Calculated properties

- Hf2PtS5Se, free-standing 2D crystal, uniaxial strain of +2% in the sheet plane, transverse to the shortest primitive vector, no Poisson relaxation: HSE06@PBE (remark: doubtful) ionization potential 6.5 eV